DFT results

Ca2Sn4Se3S3 in P2/m, superlattice, 1/1 stacking by HSE06 hybrid DFT -> calculated electronic band gap 0.77 eV
Ni6SiGe in Fm-3m, superlattice, 1/1 stacking by r2SCAN meta-GGA -> calculated electronic band gap 0.00 eV